Computed values

Within DFT-r2SCAN, Au3Cu2Zn3 [P-62m] is found to have a density of states within about 0.4 eV of the Fermi level of 0.286 states/eV per atom.

Sb substituting for Ti in TiAl2 [I41/amd] (1 in 8) was studied in DFT-r2SCAN, where its density of states within about 0.4 eV of the Fermi level equals 0.487 states/eV per atom.

A neutral Ru vacancy (next to 6 Al and 2 Ti) in TiRu6Al5 [I4/mmm] (24-atom cell) was studied in N12 (remark: doubtful), where its density of states within about 0.4 eV of the Fermi level equals 0.669 states/eV per atom.

Pd2CuSn [P4/mmm] was studied in DFT-PBEsol, where its density of states within about 0.4 eV of the Fermi level equals 0.404 states/eV per atom.

Se substituting for O in rutile VO2 [P42/mnm] (12.5% Se) was studied in DFT-PBEsol, where its density of states within about 0.4 eV of the Fermi level equals 0.583 states/eV per atom, its spin polarisation near the Fermi level equals 34.04 %, its net spin moment of the cell equals 2.328 μB and its largest spin moment on one atom equals 1.002 μB.

Neutral tin on the platinum site (site 2 of 5) in Sn₃GaPt₁₂ [#123] (32-atom cell) was studied in DFT-r2SCAN, where its density of states within about 0.4 eV of the Fermi level equals 0.463 states/eV per atom.

Within TM, Au substituting for Pt (6-fold site) in La3Pt4Ga4 [C2/m] (1 in 12) is found to have a density of states within about 0.4 eV of the Fermi level of 0.508 states/eV per atom.

ordered LaPd₃Sn₀.₅Ge₀.₅ [#12] was studied in SOGGA (remark: doubtful: it relaxed to a cell whose proportions differ from the given one's by over 8%), where its density of states within about 0.4 eV of the Fermi level equals 0.522 states/eV per atom.

Within vdW-DF3-opt2, indium on the aluminum site (next to 3 Ag and 9 Al) in Al₂CuAg [#156] (1 in 18) is found to have a density of states within about 0.4 eV of the Fermi level of 0.305 states/eV per atom.

A neutral tin monovacancy (next to 4 Au and 8 Pd) in Sn₃Au₆Pd₇ [#123] (32-atom cell) was studied in DFT-PBEsol, where its density of states within about 0.4 eV of the Fermi level equals 0.352 states/eV per atom.

Within WC, a neutral Hf vacancy (site 2 of 4) in Hf4TaNb3N8 [Pm] (32-atom cell) is found to have a density of states within about 0.4 eV of the Fermi level of 0.346 states/eV per atom.

Within DFT-r2SCAN, silicon on the aluminum site in AlTi₇ [#225] (1 in 4) is found to have a density of states within about 0.4 eV of the Fermi level of 1.362 states/eV per atom.

Within DFT-HSE06, ordered Hf₀.₅Zr₀.₅Zn₂ [#216] is found to have a density of states within about 0.4 eV of the Fermi level of 0.834 states/eV per atom.

Within LAK, Ta3V7Ge6 [P-62m] is found to have a density of states within about 0.4 eV of the Fermi level of 0.582 states/eV per atom.

Neutral copper on the silver site in InCuAgY [#216] (32-atom cell) was studied in OFR2, where its density of states within about 0.4 eV of the Fermi level equals 0.375 states/eV per atom.

Within SOGGA, boron on the nitrogen site (site 1 of 3) in WNb₃CN₃ [#156] (1 in 12) is found to have a density of states within about 0.4 eV of the Fermi level of 0.257 states/eV per atom.

FeMg₂O₄ [#70] was studied in PBEsol+SOC, where its density of states within about 0.4 eV of the Fermi level equals 0.396 states/eV per atom, its largest spin moment on one atom equals 3.181 μB and its largest orbital moment on one atom, in size equals 0.003 μB.

A neutral nickel monovacancy (4-fold site) in AgNi₃La₂Si₄ [#115] (30-atom cell) was studied in DFT-r2SCAN, where its density of states within about 0.4 eV of the Fermi level equals 0.434 states/eV per atom.

Neutral zirconium on the zinc site (next to 4 Al, 4 Zn and 4 Zr) in Al₃Zn₃Zr₂ [#47] (32-atom cell) was studied in BEEF-vdW, where its density of states within about 0.4 eV of the Fermi level equals 0.386 states/eV per atom.

A neutral silver monovacancy (4-fold site) in ZnAg₄Mg₂Ba [#166] (32-atom cell) was studied in r2SCAN+SOC, where its density of states within about 0.4 eV of the Fermi level equals 0.417 states/eV per atom.

Lanthanum on the yttrium site in Co₄HfY [#216] (1 in 4) was studied in DFT-PBEsol (remark: doubtful: two programs disagree under PBEsol), where its density of states within about 0.4 eV of the Fermi level equals 1.258 states/eV per atom, its net spin moment of the cell equals 11.01 μB and its largest spin moment on one atom equals 0.859 μB.

Within DFT-HSE06, a neutral gallium monovacancy in Ga₆LaCa₂ [#162] (54-atom cell) is found to have a density of states within about 0.4 eV of the Fermi level of 0.397 states/eV per atom.

Ag₄PdNi₃Mg [#44] was studied in BEEF-vdW, where its density of states within about 0.4 eV of the Fermi level equals 1.019 states/eV per atom, its spin polarisation near the Fermi level equals -27.24 %, its largest spin moment on one atom equals 0.271 μB and its energy of mixing from MgPd4Ag4 and MgNi4Ag4 in the I4/mmm structure equals 10.75 meV/atom.

Ga₃Zr₅ [#193] was studied in DFT-HSE06, where its density of states within about 0.4 eV of the Fermi level equals 0.648 states/eV per atom.